PbZn$_{4}$S$_{3}$Se$_{2}$ (space group No. 160)
functional: MACE-MPA-0 (machine-learned potential)
lowest zone-center optical phonon frequency (negative if imaginary): 15.59 cm-1